First-principles data

Within PBEsol, the (100) surface of TiMn2Sn (Ama2) (8.8 Å film) (remark: doubtful) is found to have a surface energy of 1.59 J/m2.
the α-quartz GeO₂(0001) surface (P3₂21) (5.8 Å thick) was studied in PBEsol (remark: doubtful: it includes the strain energy of another functional's geometry), where its surface energy equals 1.67 J/m2.
Within PBE, the anti-NiAs-type NbN(101̄0) surface (12.8 Å thick) (remark: doubtful: it includes the strain energy of another functional's geometry) is found to have a surface energy of 2.24 J/m2.
Within PBEsol, the CsCl-type ZrRu(110) surface (9.1 Å thick) is found to have a surface energy of 2.34 J/m2.
Within r²SCAN, the Ge1 Ni1 Pd1 Si1(100) surface (Pmn2₁) (10.0 Å thick) (remark: doubtful: it includes the strain energy of another functional's geometry) is found to have a surface energy of 1.38 J/m2.
Within SevenNet-l3i5 (machine-learned potential), the Nb1 Si4 W1(100) surface (C2/m) (8.0 Å thick) is found to have a surface energy of 1.59 J/m2.
Within PBE, the (11-20) surface of Zr2PtNiSn2 (R3m) (8.9 Å film) is found to have a surface energy of 1.74 J/m2.
the MnP-type PdGe(010) surface (Pnma) (5.4 Å thick) was studied in PET-OMat-S (machine-learned potential), where its surface energy equals 0.95 J/m2.
Within PBE, the (100) surface of YCo2Ge2 (I4/mmm) (5.9 Å film) (remark: doubtful: it includes the strain energy of another functional's geometry) is found to have a surface energy of 1.82 J/m2.
Within PBE, the Al1 Mg1 O4 Sc1(112̄0) surface (R3m) (6.5 Å thick) is found to have a surface energy of 1.14 J/m2.
Within MACE-MPA-0 (machine-learned potential), the Ag2 O2 Pd1(010) surface (Immm) (6.8 Å thick) is found to have a surface energy of 0.68 J/m2.
The (010) surface of NaNO2 (Imm2) (5.5 Å film) was studied in PBE, where its surface energy equals 0.29 J/m2.
the Ge2 N2 O1(010) surface (Cmc2₁) (11.6 Å thick) was studied in PBEsol, where its surface energy equals 1.61 J/m2.
Within PBE, the ordered Hf₀.₅Ti₀.₅Si₂(110) surface (F222) (4.2 Å thick) (remark: doubtful: it includes the strain energy of another functional's geometry) is found to have a surface energy of 1.95 J/m2.
the C1 Ge2 Si3(112̄0) surface (P3m1) (3.6 Å thick) was studied in LDA (remark: doubtful: it includes the strain energy of another functional's geometry), where its surface energy equals 0.73 J/m2.
The (001) surface of moganite (SiO₂) (3.4 Å thick) was studied in PBEsol, where its surface energy equals 0.86 J/m2. In the lab, SiO2 (phase not stated) shows a mean surface energy of 0.287 J/m².
the ordered Ga₀.₈Al₀.₂P(100) surface (I4̄m2) (5.8 Å thick) was studied in PET-MAD-S 1.6 (machine-learned potential), where its surface energy equals 0.95 J/m2.
The (100) surface of Pb2SSe (P4/nmm) (8.6 Å film) was studied in LDA, where its surface energy equals 0.49 J/m2.
the As1 Nb1(110) surface (I4₁md) (4.9 Å thick) was studied in PET-MAD-S 1.6+D3(BJ) (machine-learned potential), where its surface energy equals 2.08 J/m2.
the Si1 Ti1(100) surface (Cmmm) (7.2 Å thick) was studied in LDA (remark: doubtful: it includes the strain energy of another functional's geometry), where its surface energy equals 1.90 J/m2.
Within PBE, the rock salt HfC(110) surface (Fm3̄m) (9.7 Å thick) (remark: doubtful: it includes the strain energy of another functional's geometry) is found to have a surface energy of 3.78 J/m2. As measured, HfC (phase not stated) has a mean surface energy of 2.13 J/m² (1723 K, multiphase equilibrium).
Within PBEsol, the Ag1 Co1 O2(112̄0) surface (R3̄m) (7.1 Å thick) is found to have a surface energy of 1.54 J/m2.
the NiAs-type SnCu(101̄0) surface (3.6 Å thick) was studied in LDA (remark: doubtful: it includes the strain energy of another functional's geometry), where its surface energy equals 0.86 J/m2.
Within PBE, the Ca1 Ga2 P2(112̄0) surface (P6₃/mmc) (7.7 Å thick) is found to have a surface energy of 0.81 J/m2.